Calculated properties

Ti4Rh5Cu (P4/mmm, tetragonal); DFT (PBEsol); density of states within about 0.4 eV of the Fermi level 0.856 states/eV per atom
Ni8AgCu3Sn4 (P4/mmm, tetragonal); HISS; density of states within about 0.4 eV of the Fermi level 0.322 states/eV per atom
Fe3Co7 (P-6m2); r2SCAN meta-GGA; density of states within about 0.4 eV of the Fermi level 0.886 states/eV per atom; spin polarisation near the Fermi level -71.21 %; largest spin moment on one atom 2.851 μB
HfTi2VN4 (P4mm, tetragonal), neutral nitrogen-site vacancy (v_{N}) (next to 1 Hf, 1 Ti and 4 V), 32-atom cell; DFT (PBEsol); density of states within about 0.4 eV of the Fermi level 0.515 states/eV per atom
ZrTi3Pt4Si4 (Pm, monoclinic), neutral titanium-site vacancy (V_{Ti}) (site 1 of 3), 24-atom cell; r2SCAN meta-GGA; density of states within about 0.4 eV of the Fermi level 0.489 states/eV per atom
Hf6TiN7 (R-3), neutral N vacancy (next to 6 Hf), 28-atom cell; DFT-LDA; density of states within about 0.4 eV of the Fermi level 0.350 states/eV per atom
Nb2In (I4/mmm, tetragonal); r2SCAN meta-GGA; density of states within about 0.4 eV of the Fermi level 0.807 states/eV per atom
Hf5TiC6 (P4/mmm, tetragonal); vdW-DF2; density of states within about 0.4 eV of the Fermi level 0.151 states/eV per atom
Y6Ge2SbSe3 (P-1, triclinic), neutral antimony-on-selenium antisite defect (Sb_{Se}) (site 1 of 2), 36-atom cell; DFT-LDA; density of states within about 0.4 eV of the Fermi level 0.205 states/eV per atom
AuAl (P-6m2, hexagonal), tin dopant on an aluminum site (Sn_{Al}), 1 in 12; optB88-vdW; density of states within about 0.4 eV of the Fermi level 0.281 states/eV per atom
Ti4GaC2S (P-6m2, hexagonal), zinc dopant on a gallium site (Zn_{Ga}), 1 in 4; vdW-DF2; density of states within about 0.4 eV of the Fermi level 0.414 states/eV per atom
CeIrIn5 (P4/mmm, tetragonal); PBEsol+SOC; density of states within about 0.4 eV of the Fermi level 1.093 states/eV per atom; largest spin moment on one atom 0.514 μB; largest orbital moment on one atom, in size 0.367 μB
Ca2RhIn3 (R-3m, rhombohedral), neutral calcium-on-rhodium antisite defect (Ca_{Rh}), 24-atom cell; r2SCAN meta-GGA; density of states within about 0.4 eV of the Fermi level 0.473 states/eV per atom
Ta2Mo2CN3 (P3m1, trigonal), tungsten dopant on a molybdenum site (W_{Mo}) (next to 3 C and 3 N), 25% W; DFT (PBEsol); density of states within about 0.4 eV of the Fermi level 0.312 states/eV per atom
TaSn4Se10 (P-3m1, trigonal), chlorine dopant on a selenium site (Cl_{Se}) (site 2 of 5), 1 in 30; r2SCAN+D3(BJ); density of states within about 0.4 eV of the Fermi level 0.267 states/eV per atom
Ti2V2CrC5 (R3m, rhombohedral), neutral carbon-site vacancy (v_{C}) (next to 3 Cr and 3 Ti), 40-atom cell; r2SCAN meta-GGA; density of states within about 0.4 eV of the Fermi level 0.442 states/eV per atom; spin polarisation near the Fermi level 16.34 %; net spin moment of the cell 7.574 μB; largest spin moment on one atom 1.886 μB
Sb3Se4 (R-3m); HSE06+D3(BJ); density of states within about 0.4 eV of the Fermi level 0.333 states/eV per atom
Ag3In (C2/m, monoclinic); r2SCAN+SOC; density of states within about 0.4 eV of the Fermi level 0.297 states/eV per atom
GeSi11C2 (Cm, monoclinic), boron dopant on a carbon site (B_{C}) (site 1 of 2), 1 in 6; mBEEF; density of states within about 0.4 eV of the Fermi level 0.093 states/eV per atom
MnNi4Si6 (I-42m, tetragonal); DFT-LDA; density of states within about 0.4 eV of the Fermi level 0.436 states/eV per atom; spin polarisation near the Fermi level -19.20 %; largest spin moment on one atom 3.219 μB
MgPt2Ga (I4/mmm, tetragonal); rMS-RPBEl; density of states within about 0.4 eV of the Fermi level 0.242 states/eV per atom
Mg3Y3PdAuCu (P3, trigonal), neutral yttrium-site vacancy (V_{Y}), 27-atom cell; HSE06 hybrid DFT (remark: doubtful: the average over energy may be far from the value at the Fermi level itself, and can even change the other way); density of states within about 0.4 eV of the Fermi level 0.626 states/eV per atom
niobium monosulfide (P-3m1, trigonal), cadmium dopant on a niobium site (Cd_{Nb}), 1 in 18; r2SCAN meta-GGA; density of states within about 0.4 eV of the Fermi level 0.550 states/eV per atom
TaWMo2C4 (P3m1, trigonal), nitrogen dopant on a carbon site (N_{C}) (next to 3 Ta and 3 W), 1 in 16; DFT (PBEsol); density of states within about 0.4 eV of the Fermi level 0.306 states/eV per atom